Computed values

When CaNbO2N (No. 26) is calculated with r2SCAN meta-GGA, the linear pressure coefficient of Eg is -44.7 meV/GPa, the computed volumetric deformation potential of the energy gap is 6.35 eV, the computed direct-gap volume deformation potential aV is 6.00 eV and the bulk modulus −V(∂P/∂V) is 142 GPa. We ran r2SCAN+U on TlMnF4 (No. 15) and found that its linear pressure coefficient of Eg is -55.0 meV/GPa, its computed volumetric deformation potential of the energy gap is 2.06 eV, its computed direct-gap volume deformation potential aV is 2.63 eV, its volume scaling exponent of the magnetic moment is 0.03 and its bulk modulus −V(∂P/∂V) is 37.5 GPa. When La2Hf2O7 pyrochlore is calculated with r2SCAN meta-GGA, the linear pressure coefficient of Eg is 17.1 meV/GPa, the computed volumetric deformation potential of the energy gap is -3.00 eV, the computed direct-gap volume deformation potential aV is -3.72 eV and the bulk modulus −V(∂P/∂V) is 176 GPa. We ran r2SCAN+rVV10 on Si3Cl8 (F-43c) and found that its linear pressure coefficient of Eg is -48.3 meV/GPa, its computed volumetric deformation potential of the energy gap is 0.43 eV, its computed direct-gap volume deformation potential aV is 0.43 eV and its bulk modulus −V(∂P/∂V) is 8.8 GPa. We ran r2SCAN+rVV10 on Yb(IO3)3·2H2O (No. 2) and found that its linear pressure coefficient of Eg is 13.2 meV/GPa, its computed volumetric deformation potential of the energy gap is -0.42 eV, its computed direct-gap volume deformation potential aV is -0.43 eV, its volume scaling exponent of the magnetic moment is 0.00 and its bulk modulus −V(∂P/∂V) is 31.6 GPa. When Ca6Sb2AsP (No. 14) is calculated with r2SCAN+rVV10, the linear pressure coefficient of Eg is -10.1 meV/GPa, the computed volumetric deformation potential of the energy gap is 0.41 eV, the computed direct-gap volume deformation potential aV is 0.41 eV and the bulk modulus −V(∂P/∂V) is 41.0 GPa. When C9H8MnO8 (No. 2) is calculated with r2SCAN+rVV10, the linear pressure coefficient of Eg is -121 meV/GPa, the computed volumetric deformation potential of the energy gap is 3.93 eV, the computed direct-gap volume deformation potential aV is 3.93 eV, the volume scaling exponent of the magnetic moment is 0.00 and the bulk modulus −V(∂P/∂V) is 32.5 GPa. We ran r2SCAN+rVV10 on InAlS3 (No. 36) and found that its linear pressure coefficient of Eg is 4.2 meV/GPa, its computed volumetric deformation potential of the energy gap is -0.14 eV, its computed direct-gap volume deformation potential aV is 0.22 eV and its bulk modulus −V(∂P/∂V) is 33.4 GPa. When Al2Ge2O7 (No. 12) is calculated with r2SCAN meta-GGA, the linear pressure coefficient of Eg is 43.8 meV/GPa, the computed volumetric deformation potential of the energy gap is -8.08 eV, the computed direct-gap volume deformation potential aV is -8.06 eV and the bulk modulus −V(∂P/∂V) is 185 GPa. When ordered Mg0.75Zn0.25O (No. 215) is calculated with r2SCAN meta-GGA, the linear pressure coefficient of Eg is 33.5 meV/GPa, the computed volumetric deformation potential of the energy gap is -4.39 eV, the computed direct-gap volume deformation potential aV is -4.40 eV and the bulk modulus −V(∂P/∂V) is 131 GPa. When KHgI3 (No. 33) is calculated with r2SCAN+rVV10, the linear pressure coefficient of Eg is -1.6 meV/GPa, the computed volumetric deformation potential of the energy gap is 0.02 eV, the computed direct-gap volume deformation potential aV is 0.02 eV and the bulk modulus −V(∂P/∂V) is 12.0 GPa. We ran r2SCAN+rVV10 on C12H8CdI2N4O (No. 4) and found that its linear pressure coefficient of Eg is -31.8 meV/GPa, its computed volumetric deformation potential of the energy gap is 0.39 eV, its computed direct-gap volume deformation potential aV is 0.77 eV and its bulk modulus −V(∂P/∂V) is 12.2 GPa. As measured, NaNbO3 (Pbcm) has a bulk modulus of 157.5 GPa (298 K). We ran r2SCAN meta-GGA on NaNbO3 (Pmn21) and found that its linear pressure coefficient of Eg is 15.0 meV/GPa, its computed volumetric deformation potential of the energy gap is -1.52 eV, its computed direct-gap volume deformation potential aV is -1.52 eV and its bulk modulus −V(∂P/∂V) is 101 GPa. When orthorhombic EuScO3 is calculated with r2SCAN meta-GGA, the linear pressure coefficient of Eg is 7.0 meV/GPa, the computed volumetric deformation potential of the energy gap is -1.19 eV, the computed direct-gap volume deformation potential aV is -0.89 eV, the volume scaling exponent of the magnetic moment is 0.16 and the bulk modulus −V(∂P/∂V) is 170 GPa. We ran r2SCAN+U on BaSr2Fe2O6 (No. 139) and found that its linear pressure coefficient of Eg is -12.1 meV/GPa, its computed volumetric deformation potential of the energy gap is 1.40 eV, its computed direct-gap volume deformation potential aV is -1.23 eV, its volume scaling exponent of the magnetic moment is 0.15 and its bulk modulus −V(∂P/∂V) is 116 GPa. When WMo2Se6 (P-6m2) is calculated with r2SCAN+rVV10, the linear pressure coefficient of Eg is -92.5 meV/GPa, the computed volumetric deformation potential of the energy gap is 3.20 eV, the computed direct-gap volume deformation potential aV is -1.21 eV and the bulk modulus −V(∂P/∂V) is 34.6 GPa. We ran r2SCAN+rVV10 on K4CdBr6 (No. 167) and found that its linear pressure coefficient of Eg is 69.0 meV/GPa, its computed volumetric deformation potential of the energy gap is -1.26 eV, its computed direct-gap volume deformation potential aV is -1.43 eV and its bulk modulus −V(∂P/∂V) is 18.3 GPa. When YMoN3 (No. 63) is calculated with r2SCAN meta-GGA, the linear pressure coefficient of Eg is -6.6 meV/GPa, the computed volumetric deformation potential of the energy gap is 0.99 eV, the computed direct-gap volume deformation potential aV is 2.04 eV and the bulk modulus −V(∂P/∂V) is 151 GPa. We ran r2SCAN meta-GGA on Ag2BiAsS4 (No. 74) and found that its linear pressure coefficient of Eg is -31.9 meV/GPa, its computed volumetric deformation potential of the energy gap is 2.34 eV, its computed direct-gap volume deformation potential aV is 0.49 eV and its bulk modulus −V(∂P/∂V) is 73.3 GPa. When Ba3CaO4 (Amm2) is calculated with r2SCAN meta-GGA, the linear pressure coefficient of Eg is -42.2 meV/GPa, the computed volumetric deformation potential of the energy gap is 2.94 eV, the computed direct-gap volume deformation potential aV is 2.94 eV and the bulk modulus −V(∂P/∂V) is 69.5 GPa. When MgSc2S4 (Fd-3m) is calculated with r2SCAN meta-GGA, the linear pressure coefficient of Eg is -15.6 meV/GPa, the computed volumetric deformation potential of the energy gap is 1.18 eV, the computed direct-gap volume deformation potential aV is 1.18 eV and the bulk modulus −V(∂P/∂V) is 75.7 GPa. When Ca3SiO5 (No. 186) is calculated with r2SCAN meta-GGA, the linear pressure coefficient of Eg is -17.1 meV/GPa, the computed volumetric deformation potential of the energy gap is 1.75 eV, the computed direct-gap volume deformation potential aV is 1.68 eV and the bulk modulus −V(∂P/∂V) is 102 GPa. When CaAg2SnS4 (No. 23) is calculated with r2SCAN meta-GGA, the linear pressure coefficient of Eg is -195 meV/GPa, the computed volumetric deformation potential of the energy gap is 5.26 eV, the computed direct-gap volume deformation potential aV is 4.56 eV and the bulk modulus −V(∂P/∂V) is 26.9 GPa. We ran r2SCAN+U on BaNi(SO4)2 (No. 12) and found that its linear pressure coefficient of Eg is 15.6 meV/GPa, its computed volumetric deformation potential of the energy gap is -0.75 eV, its computed direct-gap volume deformation potential aV is -0.89 eV, its volume scaling exponent of the magnetic moment is 0.00 and its bulk modulus −V(∂P/∂V) is 48.2 GPa. We ran r2SCAN+rVV10 on C14H14Cl2N4Pb (No. 13) and found that its linear pressure coefficient of Eg is -223 meV/GPa, its computed volumetric deformation potential of the energy gap is 2.24 eV, its computed direct-gap volume deformation potential aV is 2.23 eV and its bulk modulus −V(∂P/∂V) is 10.0 GPa. We ran r2SCAN meta-GGA on ordered Hg0.5Zn0.5S (No. 31) and found that its linear pressure coefficient of Eg is 35.0 meV/GPa, its computed volumetric deformation potential of the energy gap is -2.33 eV, its computed direct-gap volume deformation potential aV is -2.33 eV and its bulk modulus −V(∂P/∂V) is 66.6 GPa. We ran r2SCAN+rVV10 on Sr5Sb2OS (No. 123) and found that its linear pressure coefficient of Eg is -42.0 meV/GPa, its computed volumetric deformation potential of the energy gap is 1.95 eV, its computed direct-gap volume deformation potential aV is 1.95 eV and its bulk modulus −V(∂P/∂V) is 46.3 GPa. Measurements on SnO (P4/nmm) find a bulk modulus of 35 GPa. We ran r2SCAN+rVV10 on SnO (No. 87) and found that its linear pressure coefficient of Eg is -459 meV/GPa, its computed volumetric deformation potential of the energy gap is 6.57 eV, its computed direct-gap volume deformation potential aV is 6.68 eV and its bulk modulus −V(∂P/∂V) is 14.3 GPa. When AgInF4 (No. 14) is calculated with r2SCAN meta-GGA, the linear pressure coefficient of Eg is -51.3 meV/GPa, the computed volumetric deformation potential of the energy gap is 2.31 eV, the computed direct-gap volume deformation potential aV is 2.31 eV and the bulk modulus −V(∂P/∂V) is 45.0 GPa. We ran r2SCAN meta-GGA on BaIrO4 (No. 2) and found that its linear pressure coefficient of Eg is 27.7 meV/GPa, its computed volumetric deformation potential of the energy gap is -1.64 eV, its computed direct-gap volume deformation potential aV is -1.65 eV, its volume scaling exponent of the magnetic moment is -0.16 and its bulk modulus −V(∂P/∂V) is 59.2 GPa. When BaAg(SeO4)2 (No. 2) is calculated with r2SCAN meta-GGA, the linear pressure coefficient of Eg is -3.2 meV/GPa, the computed volumetric deformation potential of the energy gap is 0.14 eV, the volume scaling exponent of the magnetic moment is 0.07 and the bulk modulus −V(∂P/∂V) is 43.1 GPa. When HoAgSe2 (No. 109) is calculated with r2SCAN meta-GGA (remark: 4f levels left out), the linear pressure coefficient of Eg is 5.0 meV/GPa, the computed volumetric deformation potential of the energy gap is -0.28 eV and the bulk modulus −V(∂P/∂V) is 54.7 GPa.